DFT results

RPBE//r²SCAN+rVV10 predicts that the reaction O-H* + InMe3 → O-InMe2* + CH4 (first ligand exchange) on dried amorphous SiO2, with strained, exposed Si and 1.4 free OH per nm² (computational cell spanning 1.45 nm^2) (remark: r2SCAN+rVV10 missed its lab check on barriers; may bind too strongly, as part of the slab is held; one patch of a glass that a learned potential made) has an activation barrier (from the adsorbed state) of 0.66 eV and an overall barrier (largest rise from any state to a later one, desorption included) of 0.71 eV.
HSE06-D3(BJ)//r²SCAN+rVV10 predicts that the reaction Ge-H* + Zr(NMe2)4 → Ge-NMe2* + ZrH(NMe2)3 (ligand's swap with surface hydrogen) on 2×1-reconstructed Ge(100) with each dimer atom terminated by one H (1.28 nm² simulation cell) (remark: not checked against measurements) has an activation barrier (from the adsorbed state) of 0.73 eV, a transition-state energy (relative to the separated reactants) of -0.13 eV, a reverse barrier (from the adsorbed products) of 0.39 eV and an overall barrier (largest rise from any state to a later one, desorption included) of 1.62 eV.
RPBE//r²SCAN+rVV10 predicts that the reaction GeH3SiH3(g) + H* → GeH3* + SiH4(g) (exchange with a surface group; the molecule's Ge atom gives one of its own H atoms to the leaving group, and takes the surface's) at a surface Si atom on 2×1-reconstructed silicon (001) surface passivated with hydrogen (computational cell spanning 2.36 nm^2) (remark: not checked against measurements) has an activation barrier (from the adsorbed state) of 1.28 eV, a transition-state energy (relative to the separated reactants) of 1.65 eV, a reverse barrier (from the adsorbed products) of 1.61 eV and an overall barrier (largest rise from any state to a later one, desorption included) of 1.65 eV.
rev-vdW-DF2//r²SCAN+rVV10 predicts that the etch step (*N)SiF3 + HF(g) + H2O(g) → *NH + H2O(g) + SiF4(g) (HF breaking the last Si-N back bond, with H2O as the proton's relay; once the site has reacted with 2 HF; the site also has a dative bond to *NH2) on Si3N4 (amorphous, surface NH2: 4.3 nm⁻², surface NH: 4.3 nm⁻²) (target Si starting with three Si–F bonds (1.61, 1.61, 1.63 Å) and two Si–N bonds (1.72, 2.15 Å), 1.72 Å bond severed, in-plane cell area 1.16 nm²) (remark: r2SCAN+rVV10 missed its lab check on barriers; a higher saddle may lie on the way; its edge-sharing tetrahedra may be unusually reactive; one patch of a glass that a learned potential made; one site of one small amorphous model; the surface is metastable, as it has a lower form) has an activation barrier (from the adsorbed state) of 1.54 eV.